Computed values

formula & space group & system & method & remark & conduction-band effective mass [m0] & lab value \\
\hline
CdHgZn6Te8 & Cm & -3% uniaxial strain along [010] & DFT-PBEsol & - & 0.06 & - \\
SbInO$_{3}$ & Cm & - & LDA (VWN) & - & 0.43 & - \\
silver bismuth oxide AgBi$_{3}$O$_{6}$ & P2/m & - & DFT-PBEsol & doubtful & 3.92 & - \\
Zn4AlGaO7 & P63/mmc & +3% biaxial strain in the (0001) plane & DFT-r2SCAN & - & 0.24 & - \\
C$_{6}$F$_{4}$Br$_{2}$ & P2$_{1}$/c & constrained to the C$_{6}$F$_{4}$I$_{2}$ lattice & optB88-vdW & - & 0.72 & - \\
C$_{13}$H$_{12}$N$_{2}$O$_{2}$ & P-1 & - & DFT (LDA) & doubtful & 7.73 & - \\
KH$_{2}$PO$_{3}$S & Cm & +1% (001) biaxial strain & vdW-DF & - & 0.47 & - \\
aluminum silicide Al$_{6}$Si$_{5}$ & R-3c & - & DFT-HSE06 & - & 0.27 & - \\
orthorhombic perovskite TiBaO$_{3}$ & - & +3.6% [001]/[010] shear strain & TASK & - & 0.85 & unstrained TiBaO3 (phase not stated): electron mass = 10 m_e (smallest effective mass, slightly oxygen-deficient) \\
aluminum tungsten oxide Al$_{2}$WO$_{6}$ & P-31m & - & DFT-r2SCAN & - & 1.73 & - \\
C$_{10}$H$_{5}$ClO$_{3}$ & P-1 & - & r²SCAN+D3(BJ)-ATM & - & 7.00 & - \\
Hf4SnS6Se4 & P3m1 & at 0.5 GPa & HSE06+D3 & - & 0.51 & - \\
C$_{6}$H$_{6}$In$_{2}$F$_{2}$Se$_{4}$ & P-1 & external pressure of 1 GPa & r²SCAN+D3(BJ) & - & 0.67 & - \\
Sc$_{2}$AgAsSe$_{2}$ & I-4m2 & - & DFT-PBEsol & - & 1.08 & - \\
rhombohedral S & R-3 & external pressure of 0.5 GPa & rev-vdW-DF2 & - & 0.73 & - \\
Rb2PbGe2Te4 & C2/m & - & DFT-PBEsol & - & 0.22 & - \\
Mg$_{3}$Pb$_{3}$S$_{2}$Se$_{4}$ & Cm & - & mBJ & - & 0.74 & - \\
C$_{10}$H$_{12}$O$_{8}$ & P-1 & external pressure of 3 GPa & mBJ & - & 5.66 & - \\
potassium lithium cadmium selenide KLiCdSe$_{2}$ & C2/m & - & DFT-HSE06 & - & 0.23 & - \\
Mg2Zn3S2Te3 & R3m & -3% uniaxial strain along [1-100], other dimensions held & DFT-r2SCAN & - & 0.23 & - \\
titanium platinum sulfide TiPt$_{2}$S$_{6}$ & R-3 & external pressure of 3 GPa & rev-vdW-DF2 & doubtful: the gap is so narrow that the bands may be inverted & 1.03 & - \\
manganese platinum oxide MnPtO$_{3}$ & R-3 & - & DFT-PBEsol & - & 2.25 & - \\
Al$_{4}$InBAs$_{6}$ & Cm & - & DFT-r2SCAN & - & 0.15 & - \\
LaHfNO2 & Imma & at 2.5 GPa & DFT-PBEsol & doubtful & 0.72 & - \\
MgSc2S4 & R-3m & +1.8% shear strain between [11-20] and [1-100] & HSE06+D3(BJ) & - & 1.53 & - \\
tin cadmium telluride SnCdTe$_{2}$ & R3m & - & DFT-r2SCAN & - & 0.46 & - \\
Sn$_{3}$ZrS$_{7}$Se & R3m & - & DFT-r2SCAN & - & 0.43 & - \\
nickel zirconium tin oxide Ni$_{2}$ZrSnO$_{6}$ & R3 & in the ferromagnetic phase & DFT-HSE06 & - & 0.43 & - \\
C$_{23}$H$_{12}$F$_{3}$NO$_{6}$Se$_{4}$ & P-1 & - & MS-B86bl & doubtful & 6.35 & - \\
Sn$_{2}$SiGeO$_{8}$ & I-4m2 & - & DFT-HSE06 & - & 0.26 & - \\
SnPSe & Pnna & - & rev-vdW-DF2 & - & 0.45 & - \\
Ti$_{2}$ZrGeO$_{8}$ & Cm & external pressure of 10 GPa & DFT-r2SCAN & - & 1.10 & - \\